According to MACE-MPA-0 (machine-learned potential), GaBAl4N6 (Cm) has an enthalpy of formation of -1.10 eV atom⁻¹.

According to DFT-LDA, an isolated sheet of Zr2TiS3Se3 (R3) (1-layer) (remark: doubtful: it includes the strain energy of another functional's geometry) has an enthalpy of formation of -1.45 eV atom⁻¹.

At the SevenNet-l3i5 (machine-learned potential) level, rock-salt SrSe (Fm-3m) shows an enthalpy of formation of -2.06 eV atom⁻¹. As measured, it has a formation enthalpy of -385.8 kJ/mol (298 K).

According to PET-OMat-S (machine-learned potential), Hf2TaNbC4 (C2/m) has an enthalpy of formation of -0.83 eV atom⁻¹.

At the PBE+D3(BJ) level, an isolated sheet of W2Se3Te (P21/m) (1-layer) shows an enthalpy of formation of -0.31 eV atom⁻¹.

At the MACE-MPA-0 (machine-learned potential) level, SnGe2C3 (Imm2) shows an enthalpy of formation of 0.51 eV atom⁻¹.

At the GGA-PBEsol level, Hf6ZrInN8 (Fm-3m) shows an enthalpy of formation of -1.62 eV atom⁻¹.

According to PBE+D3(BJ), an isolated sheet of InS (R3m) (1-layer) has an enthalpy of formation of -0.53 eV atom⁻¹.

At the MACE-MPA-0 (machine-learned potential) level, 6R-TaS2 (R3m) (remark: doubtful: it includes the strain energy of another functional's geometry) shows an enthalpy of formation of -1.02 eV atom⁻¹. Experimentally, TaS2 (hexagonal) has a formation enthalpy of -354 kJ/mol, or -1.223 eV/atom (298 K).

At the GGA-PBEsol level, ZrTi2N3 (I4/mmm) shows an enthalpy of formation of -1.86 eV atom⁻¹.

According to SCAN, Ge2SSe (P21/m) (remark: doubtful: it includes the strain energy of another functional's geometry) has an enthalpy of formation of -0.23 eV atom⁻¹.

According to GGA-PBE, Be2Zn3CdTe6 (P1) (remark: doubtful: it includes the strain energy of another functional's geometry) has an enthalpy of formation of -0.40 eV atom⁻¹.